When F adatom on a bare W(110) slab (0.88 adsorbates per nm²) is calculated with r2SCAN+rVV10, the net Bader charge on the adsorbate is -0.73 e, the work function change on adsorption is 0.03 eV and the magnitude of the adsorbate's Hirshfeld spin moment is 0.00 μB.